compound	symmetry	case	theory	remark	energy of formation [eV]	lab value
AsGa<sub>3</sub>In<sub>4</sub>P<sub>6</sub>	#8	neutral In vacancy defect (Vac<sub>In</sub>) (site 2 of 4), relative to the pure elements, supercell of 28 atoms	DFT (r2SCAN)	-	4.6	-
CdHg3Te4	Pmm2	neutral Hg vacancy (site 2 of 4), 32-atom cell, from the pure elements	rev-vdW-DF2	doubtful: it includes the strain energy of another functional's geometry	1.0	-
PdNiSi4	R-3m	neutral Ni-on-Si antisite (10-fold site), 24-atom cell, from the pure elements	DFT (PBE)	doubtful: it includes the strain energy of another functional's geometry	-0.8	-
PdS<sub>2</sub>	#61	neutral Pd-on-S antisite defect (Pd<sub>S</sub>), 24-site supercell, μ_S at the S-rich limit	DFT-LDA	-	2.9	-
CoNiSi<sub>2</sub>	#31	neutral Si vacancy defect (Vac<sub>Si</sub>) (site 2 of 2), -1.5% biaxial epitaxial strain on (100) (ordered-phase indexing), 32-atom simulation cell, elemental phases as reference	MACE-MPA-0 (machine-learned potential)	-	2.8	-
ordered Si<sub>2.25</sub>Ge<sub>0.75</sub>N<sub>4</sub>	#1	neutral Ge-on-Si antisite defect (Ge<sub>Si</sub>) (site 4 of 9), relative to the pure elements, supercell of 28 atoms	revPBE+D3(BJ)	doubtful: it includes the strain energy of another functional's geometry	2.6	-
hexagonal CdS	-	neutral interstitial F (F<sub>i</sub>), 36-site supercell, μ_Cd at the Cd-rich limit	SevenNet-0 (machine-learned potential)	-	-1.7	-
Hf<sub>2</sub>Se<sub>3</sub>Te<sub>3</sub>Zr	#156	neutral Te vacancy defect (Vac<sub>Te</sub>) (site 3 of 3), relative to the pure elements, supercell of 36 atoms	PET-OMAD-S (machine-learned potential)	doubtful: it includes the strain energy of another functional's geometry	2.9	-
ordered YSc<sub>1.5</sub>Al<sub>0.5</sub>N<sub>3</sub>	#12	neutral interstitial N (N<sub>i</sub>), relative to the pure elements, supercell of 36 atoms	MACE-MPA-0+D3(BJ) (machine-learned potential)	-	2.1	-
Ba3Zr2O7	I4/mmm	neutral O vacancy (site 1 of 3), 24-atom cell, from the pure elements	DFT (PBEsol)	-	6.6	-
Al<sub>5</sub>N<sub>6</sub>Sc	#8	neutral N vacancy defect (Vac<sub>N</sub>) (site 1 of 6), relative to the pure elements, supercell of 36 atoms	SevenNet-0 (machine-learned potential)	-	5.1	-
ordered MgIn<sub>0.5</sub>Al<sub>1.5</sub>O<sub>4</sub>	#8	neutral O vacancy defect (Vac<sub>O</sub>) (site 6 of 8), relative to the pure elements, supercell of 56 atoms	SevenNet-l3i5 (machine-learned potential)	-	5.1	-
ordered W<sub>0.5</sub>Mo<sub>0.5</sub>SSe	#156	neutral S-on-Mo antisite defect (S<sub>Mo</sub>), relative to the pure elements, supercell of 24 atoms	PBE+D3(BJ)	-	5.6	-
rhombohedral BaO<sub>3</sub>Ti	#160	neutral Ti vacancy defect (Vac<sub>Ti</sub>), relative to the pure elements, supercell of 35 atoms	DFT (PBEsol)	-	14.4	-
AgBiSeTe	#160	neutral Te-on-Ag antisite defect (Te<sub>Ag</sub>), relative to the pure elements, supercell of 28 atoms	DFT-LDA	-	1.0	-
half-Heusler BiPtY	-	neutral Y vacancy defect (Vac<sub>Y</sub>), relative to the pure elements, supercell of 24 atoms	r²SCAN+rVV10	doubtful	4.6	-
Ge3Si3N8	P-6	neutral Ge-on-Si antisite, 28-atom cell, from the pure elements	DFT (PBE)	-	2.5	-
NbSe<sub>4</sub>W	#187	neutral Se vacancy defect (Vac<sub>Se</sub>) (next to 3 Nb), relative to the pure elements, supercell of 24 atoms	DFT (PBE)	doubtful: it includes the strain energy of another functional's geometry	2.0	-
MnSe<sub>2</sub>	#205	neutral Mn vacancy defect (Vac<sub>Mn</sub>), 24-site supercell, μ_Se at the Se-rich limit	DFT (PBEsol)	not the ground state	0.0	-
hcp Pd	#194	neutral Pd vacancy (Vac<sub>Pd</sub>), relative to the pure elements, supercell of 36 atoms	MEAM (force field)	-	1.5	Pd (fcc, Fm-3m): vacancy formation energy = 1.85 eV
ordered Li<sub>2</sub>MgSi<sub>0.5</sub>Sn<sub>0.5</sub>	#35	neutral Li vacancy defect (Vac<sub>Li</sub>) (site 1 of 5), relative to the pure elements, supercell of 32 atoms	PBE+D3(BJ)	doubtful: it includes the strain energy of another functional's geometry	0.2	-
InGaAl4N6	Cm	neutral Ga interstitial, 24-atom cell, from the pure elements	DFT (PBEsol)	-	7.9	-
ordered In<sub>0.6</sub>Ga<sub>0.2</sub>Al<sub>0.2</sub>As	#8	neutral As vacancy defect (Vac<sub>As</sub>) (next to 1 Al and 3 In), relative to the pure elements, supercell of 30 atoms	PBE+D3(BJ)	doubtful: it includes the strain energy of another functional's geometry	2.2	-
RuO2	P42/mnm	neutral O interstitial, 24-atom cell, Ru-rich	AM05	doubtful: it includes the strain energy of another functional's geometry	4.5	-